DFT results

| Crystal | Symmetry | Case | Theory | Remark | Result | experimental value |
|---|---|---|---|---|---|---|
| Cd3Hg2S5 | R3m | Bi substitutional on S (site 1 of 5), 5% Bi | DFT (PBE) | doubtful: the moment doesn't fit the electron count, so bands are partly filled on this k-mesh | net spin magnetic moment per cell 0.696 μ_B; largest atomic spin magnetic moment 0.326 μ_B | - |
| Cu2Ga2SSe3 | C2 | neutral S vacancy defect, 32-atom cell, from the pure elements | rSCAN | doubtful: it includes the strain energy of another functional's geometry | formation enthalpy 3.08 eV | - |
| CuAl2-type Ta2Ni | I4/mcm | Zn substitutional on Ni, 1 in 8 | DFT (r2SCAN) | - | energy of substitution 0.96 eV | - |
| Ti2SnGeO8 | Immm | - | MACE-MPA-0 (machine-learned potential) | - | atomic volume 10.9 A^3/atom | - |
| Nb3Sb | P42/mmc | neutral C interstitial, under -2.4% of biaxial strain in the (001) plane, 32-atom cell | DFT (PBE) | - | mean density of states in a window of roughly ±0.4 eV centred on EF 0.488 states/eV per atom | - |
| quartz-type germanium oxide | - | - | DFT (PBE) | - | formation enthalpy -1.57 eV atom⁻¹ | formation enthalpy = -132.6 kcal/mol, or -1.917 eV/atom (hexagonal) |
| potassium metaantimonate | R-3 | (10-11)-oriented surface, 4.5 Å film | DFT (r2SCAN) | - | calculated band gap 3.18 eV | - |
| HfSeTe | - | isolated sheet | MS2 | doubtful | mean density of states in a window of roughly ±0.4 eV centred on EF 0.168 states/eV per atom | - |
| cadmium dichloride | P-4m2 | In substitutional on Cd, 1 in 8 | DFT (LDA) | - | net spin magnetic moment per cell 0.926 μ_B; largest atomic spin magnetic moment 0.471 μ_B | - |
| RbNaClI | P4mm | (110)-oriented surface, 6.5 Å film | DFT (PBEsol) | - | E_vac − E_CBM 1.87 eV | - |
| beta-trisilicon tetranitride | - | neutral Si vacancy defect, 42-atom cell, N-rich | DFT (r2SCAN) | - | formation enthalpy 9.16 eV | - |
| TaS2 | R-3m | sheet, 1 layer | optB88-vdW | - | total DOS at the Fermi energy 0.494 states/eV per atom | - |
| YSc2N3 | C2/m | S substitutional on N (site 2 of 2), 1 in 15 | DFT (PBEsol) | - | calculated energy separation between the highest filled and lowest empty states 0.000 eV | - |
| InAl2N3 | P3m1 | (11-20) surface, 8.1 Å film | HSE06@PBE | - | ionization energy 6.04 eV | - |
| Pt2Ga3 | P-3m1 | (0001) surface, 10.5 Å film | DFT (r2SCAN) | doubtful | mean density of states in a window of roughly ±0.2 eV centred on EF 0.213 states/eV per atom | - |
| InAs | - | (110) film, about 11 Å thick, with Sb for the outermost As | HSE06@PBE | - | calculated lowest direct bandgap 0.836 eV | - |
| B82-Zr2Al | P63/mmc | (11-20)-oriented surface, 9.7 Å film | EAM (force field) | - | surface energy σ 1.17 J m⁻² | - |
| SrBi2O6 | P-31m | - | SevenNet-l3i5 (machine-learned potential) | - | B0 67 GPa | - |
| Zn3CdTeSe2S | Cm | - | DFT (PBEsol) | - | calculated band gap 0.79 eV | - |
| TaNbO5 | Cm | (010)-oriented surface, 5.8 Å film | vdW-DF-C09 | doubtful: it includes the strain energy of another functional's geometry | surface energy σ 0.95 J m⁻² | - |
| Na3BiO4 | P2/c | Ge substitutional on Bi, 1 in 4 | r²SCAN+rVV10 | doubtful: it includes the strain energy of another functional's geometry | energy of substitution -0.87 eV | - |
| TiWC | P3m1 | (11-20)-oriented surface, 6.0 Å film | DFT (PBE) | - | average nearest-neighbor distance 2.060 Å; slab thickness between the outermost nuclei 4.598 Å; shortest interatomic distance 1.999 Å | - |
| gallium mononitride | - | (10-10) surface slab, about 8 Å thick, with Sc for the outermost Ga | DFT (PBEsol) | - | average nearest-neighbor distance 1.946 Å; thickness d from the bottommost to the topmost atom 6.628 Å; distance from a substituent to the closest unsubstituted atom of the slab 2.000 Å | - |
| Bi2Sb2SeTe2S3 | - | isolated sheet | DFT (PBE) | - | cell length a 4.134 Å; b-axis lattice constant 7.131 Å; thickness d from the bottommost to the topmost atom 7.478 Å | - |
| YCuOS | Pmm2 | N substituting for O, under +1.6% of biaxial strain in the (001) plane (on the ordered crystal's own axes), 1 in 8 | DFT (PBEsol) | - | net spin magnetic moment per cell 0.932 μ_B; largest atomic spin magnetic moment 0.270 μ_B | - |
| YTaC2 | R-3m | (11-20)-oriented surface, 6.5 Å film | DFT (r2SCAN) | - | mean density of states in a window of roughly ±0.2 eV centred on EF 0.133 states/eV per atom | - |
| MgMnGe | - | (001) surface slab, about 13 Å thick, with Al for the outermost Mg | DFT (PBE) | - | E_vac − EF 4.49 eV | - |
| wurtzite cadmium(II) selenide | P63mc | (10-10)-oriented surface, 11.2 Å film | PBE+D3(BJ) | doubtful: it includes the strain energy of another functional's geometry | surface energy σ 0.45 J m⁻² | - |
| TaTiO4 | Cmmm | (010) surface, 10.2 Å film | vdW-DF-C09 | - | mean density of states in a window of roughly ±0.2 eV centred on EF 0.441 states/eV per atom; spin polarization around the Fermi energy 71.76 %; largest atomic spin magnetic moment 0.588 μ_B | - |
| NaAgCo2O4 | P-1 | - | DFT (r2SCAN) | - | cell length a 2.876 Å; b-axis lattice constant 5.006 Å; c 5.759 Å; mass density 6.557 g/cm3; average nearest-neighbor distance 2.048 Å; mean interatomic distance between silver and its 6 nearest neighbouring atoms 2.433 Å | - |
| ZrTiGe2Si2 | F222 | (110)-oriented surface, 4.4 Å film | DFT (PBE) | - | E_vac − EF 3.63 eV | - |
| HfTiS4 | C2/c | isolated sheet, 1 layer | r²SCAN+D3(BJ) | - | ionization energy 6.41 eV | - |